Computed values

compound, symmetry, system, method, remark, "frequency of the lowest phonon-scattering resonance, sharp or broad, determined from scattering phase shifts [THz]"
3C-SiC, F4̄3m, "iron substituting for carbon, +2 charge state with 2 unpaired electrons, Fe displaced to an interstitial-like position next to a vacancy", PBEsol (partly with r2SCAN force constants) + T-matrix, "not checked against measurements; the defect's scattering is probably a little low; a charged defect's resonance can depend on the cell's size; leaves out scattering by the defect's spin or reorientation; from a small supercell, whose images affect the defect strongly; rough, as it relaxed to another structure than r2SCAN's; that move may be an artifact of one k-point; rough, as its distortion may be an artifact of one k-point; sensitive to a small gap between the defect's levels", 3.7